GGA-PBEsol gives In (indium) (Pm-3m) a density of electronic states g(E) within roughly 0.2 eV on either side of the Fermi level of 0.534 states/eV per atom, a mean Fermi speed of 13.46 10⁵ m/s, an elastic stiffness coefficient c11 of 91.23 GPa, an elastic stiffness coefficient c12 of 13.23 GPa and an elastic stiffness coefficient c44 of -6.29 GPa. r²SCAN predicts that the Cu-Al compound Cu3Al (P6_3/mmc) has a density of electronic states g(E) within roughly 0.2 eV on either side of the Fermi level of 0.290 states/eV per atom and an energy per atom referenced to the Pmmm structure of -46.27 meV per atom. TPSS predicts that cubic double perovskite Ba2CaOsO6 (P = 3 GPa) has a density of electronic states g(E) within roughly 0.2 eV on either side of the Fermi level of 0.456 states/eV per atom, a spin polarisation near the Fermi level of 88.35 % and a max. atomic spin moment ms of 1.307 Bohr magnetons. r²SCAN predicts that CoSi (Fm-3m) has a density of electronic states g(E) within roughly 0.2 eV on either side of the Fermi level of 0.649 states/eV per atom. GGA-PBEsol predicts that hafnium tungsten carbide (Hf4WC5) (R-3m) (+1% isotropic strain within the (0001) plane) has a density of electronic states g(E) within roughly 0.2 eV on either side of the Fermi level of 0.206 states/eV per atom, an E_strained − E_unstrained of 4.116 meV per atom and a mean in-plane stress σ∥ (positive = tensile) of 5.438 GPa. r2SCAN+rVV10 gives the Fe-Co-Pd-Ni compound Fe2Co2PdNi3 (Pmm2) a density of electronic states g(E) within roughly 0.2 eV on either side of the Fermi level of 0.566 states/eV per atom, a spin polarisation near the Fermi level of -54.50 % and a max. atomic spin moment ms of 3.189 Bohr magnetons. r²SCAN gives the W-Ni-Al compound WNiAl2 (Fm-3m) a density of electronic states g(E) within roughly 0.2 eV on either side of the Fermi level of 0.769 states/eV per atom and a mean Fermi speed of 3.990 10⁵ m/s. GGA-PBE predicts that the Au-In compound AuIn (P4/mmm) (uniaxial strain ∥ [001]: +3%, transverse dimensions constant) has a density of electronic states g(E) within roughly 0.2 eV on either side of the Fermi level of 0.337 states/eV per atom, an E_strained − E_unstrained of 6.550 meV per atom and a uniaxial stress (tension positive) of 3.029 GPa.